{"compound": "the reaction Mo(NH2)(CO)* → Mo(CO)* + NH2* on Mo/N-terminated β-Mo2N(001)", "method": "harmonic transition-state theory on r2SCAN+rVV10//rev-vdW-DF2", "remark": "the same calculation in rev-vdW-DF2 missed its lab check on barriers", "log10 of the forward rate constant in s⁻¹ (200 °C)": 1.2, "log10 of the forward rate constant in s⁻¹ (300 °C)": 3.3, "log10 of the forward rate constant in s⁻¹ (400 °C)": 4.8, "log10 of the backward rate constant in s⁻¹ (300 °C, per site at unit coverages)": 10.0}
{"compound": "amorphous SiO₂ with 4.1 OH/nm²", "system": "reaction O-H* + Ru(tmm)(CO)3 → O-Ru(CO)3(tmm·H)* (Ru(tmm)(CO)3 = tricarbonyl(trimethylenemethane)ruthenium) at a full inhibitor layer of trimethoxy(phenyl)silane (bound by SiPh(OMe)3 + H* → SiC8H11O2* + CH4O; 2.1 per nm²), less one molecule per cell,, 1.45 nm² slab cell, gas phase at 10 Pa", "method": "transition-state theory on HSE06-D3(BJ)//r2SCAN+rVV10", "remark": "not checked against measurements; from a constrained structure, not a true saddle; one patch of a glass that a learned potential made; the reference layer relaxed to a lower form; the slab has a lower form; with estimated vibrations", "Arrhenius activation energy of the reaction from the adsorbed state (250 °C) [eV]": 1.62, "log10 of the rate constant of the reaction from the adsorbed state in s⁻¹ (250 °C)": -3.7, "log10 of the reverse rate constant in s⁻¹ (250 °C)": -0.1, "log10 of the forward rate per site in s⁻¹, ignoring the reverse reaction (250 °C)": -10.1}
{"compound": "gas-phase dissociative ionization e⁻ + WF6(NHMe2) → WF6⁺ + HNMe2 + 2 e⁻", "method": "r2SCAN-D4//ωB97X-D3(BJ)", "remark": "not checked against measurements", "thermochemical threshold energy at 0 K [eV]": 14.42}
{"compound": "free-standing (011) slab of polar orthorhombic (Pca21) Hf₀.₅Zr₀.₅O₂ with 12 cation layers", "system": "c-axis polarization, plane-by-plane Hf/Zr alternation, 1×2 surface supercell, 1 extra O²⁻ on the positive surface and as many missing from the negative surface per 75 Å²", "method": "LDA on r2SCAN+rVV10 geometries", "remark": "not checked against measurements; rough, as the bare film leaves this phase", "energy change from the bare film (per pair of charges put on the faces, negative if favorable) [eV]": 1.054}
{"compound": "reaction Rh(CH3NC(CH2)NCH3)(CO)2* → Rh(CO)2* + CH3NC(CH2)NCH3* on Si-terminated MnP-type RhSi(011) (axes b < a < c)", "method": "rev-vdW-DF2", "remark": "this method missed its lab check", "activation barrier from the adsorbed reactant [eV]": 0.32}
{"compound": "decomposition of chemisorbed or physisorbed Hf(NH₂)I₄ to surface-bound Hf(NH)I₄ and H on Hf/N-terminated HfN(100)", "method": "RPBE//rev-vdW-DF2", "remark": "this method puts whole depositions too far uphill; the program warned about an electronic state", "reaction energy (each species adsorbed separately) [eV]": -0.40}
{"compound": "alpha-Al₂O₃", "space_group": "R-3c", "system": "nearest-neighbor N_O–N_O pair, most favourable atomic arrangement for each defect charge", "method": "DD-r2SCAN", "remark": "the supercell may bias an open shell's anisotropy; not checked against measurements", "lowest principal value of the elastic dipole (positive if it expands the crystal) (charge +1, Fermi level at the valence band top) [eV]": 0.8, "middle principal value of the elastic dipole (positive if it expands the crystal) (charge +1, Fermi level at the valence band top) [eV]": 9.9, "highest principal value of the elastic dipole (positive if it expands the crystal) (charge +1, Fermi level at the valence band top) [eV]": 17.7}
{"compound": "W(100) slab with a single Ru-for-W substitution at 4.6 Å depth", "method": "rev-vdW-DF2", "height of Ru above the clean surface's top atoms [Å]": -4.67, "displacement of Ru from the lattice site [Å]": 0.02, "distance from Ru to the nearest W [Å]": 2.75, "Bader charge of Ru [e]": -0.66, "largest displacement of a host atom [Å]": 0.04}
{"compound": "OH-terminated β-Ga₂O₃(010) with 5.8 terminal OH/nm² plus 5.8 bridging OH/nm²", "system": "reaction O-H* + Si2Cl6 → O-Si(SiCl3)Cl2* + HCl (first ligand exchange; SiCl3 = trichlorosilyl), 1.37 nm² surface cell", "method": "ωB97M-V//r2SCAN+rVV10", "remark": "r2SCAN+rVV10 missed its lab check on barriers; a lower path may exist", "activation barrier (from the adsorbed state) [eV]": 0.09, "transition-state energy (relative to the separated reactants) [eV]": -0.94, "reverse barrier (from the adsorbed products) [eV]": 0.30, "overall barrier (largest rise from any state to a later one, desorption included) [eV]": 0.26}
{"compound": "amorphous In-Ga-Zn oxide (In:Ga:Zn = 4:2:3)", "system": "Zn atom (bonded to 4 O at 1.92 to 2.18 Å), defect-free, quenched sample 1", "method": "r²SCAN", "remark": "such values missed their lab check; a learned potential made the glass", "quadrupole coupling C_Q of ⁶⁷Zn [MHz]": -24.5, "field-gradient asymmetry η": 0.74}
{"compound": "4H-SiC", "system": "Taᵢ, N↑ − N↓ equivalent to 0 μB at q = +3 and 1 μB at q = +2", "method": "HISS + one-dimensional multiphonon theory with HSE06 coupling", "remark": "the repulsion is overstated; such values missed their lab check badly, and real capture can be far faster", "direct multiphonon capture cross-section at 300 K (hole capture at charge +2) [cm²]": 1.8e-24}
{"compound": "amorphous InGaO_x (In/Ga = 3/1)", "system": "O atom (bonded to 2 In and 1 Ga; 3.54 Å from the defect) at interstitial H (charge +1; as a hydroxyl; nearest metals In at 2.6 Å, In at 2.7 Å, In at 2.8 Å, In at 2.9 Å and In at 3.0 Å)", "method": "LAK on r2SCAN geometries", "remark": "such values missed their lab check; a learned potential made the glass; includes a lasting rearrangement of the glass", "quadrupole coupling C_Q of ¹⁷O [MHz]": 4.85}
{"compound": "Al(CH3CH(CH2)CH3)2Cl(ads) on aluminum/rhodium-terminated RhAl(110)", "method": "detailed balance with unit sticking on optB88-vdW//rev-vdW-DF2", "remark": "the same calculation in rev-vdW-DF2 missed its lab check on binding energies; an adsorbate has partly split", "log10 of the desorption rate constant in s⁻¹ (200 °C)": -4.3, "log10 of the desorption rate constant in s⁻¹ (300 °C)": -0.3, "log10 of the desorption rate constant in s⁻¹ (400 °C)": 2.5}
{"compound": "AlCl₃ adsorbed on the fluorinated wurtzite ZnO(10-10) surface with a surface F density of 11.9 nm⁻²", "system": "undissociated, 0.75 molecules/nm²", "method": "RPBE-D3//r2SCAN+rVV10", "remark": "not checked against measurements; counts from the monomer, though the vapour can be largely dimers; the surface is metastable, as it has a lower form; at best metastable, as a reacted form is lower in r2SCAN+rVV10; a bond of the surface opens", "adsorption energy (negative if bound) [eV]": -1.13}
{"compound": "single ruthenium adatom at an A-type step, with its square microfacet, on Ir(111)", "method": "transition-state theory on RPBE with r2SCAN+rVV10's prefactor", "remark": "the same calculation in r2SCAN+rVV10 missed its lab check on barriers; functionals disagree on its spin; the prefactor is assumed, and may be tenfold off", "rate per path of descending the step by exchange (25 °C) [s⁻¹]": 2200, "rate per path of descending the step by exchange (100 °C) [s⁻¹]": 140000, "rate per path of descending the step by exchange (250 °C) [s⁻¹]": 1.7e+07, "rate per path of descending the step by exchange (400 °C) [s⁻¹]": 2.3e+08}
{"compound": "Co(iPr-amd)2 adsorbed on Si-terminated CoSi2(111)", "system": "iPr-amd: N,N'-diisopropylacetamidinate", "method": "optB88-vdW//rev-vdW-DF2", "remark": "the same calculation in rev-vdW-DF2 missed its lab check", "adsorption energy (negative if bound) [eV]": -2.85, "formation energy (against Co(s), CH4(g), NH3(g) and H2(g)) [eV]": 12.04}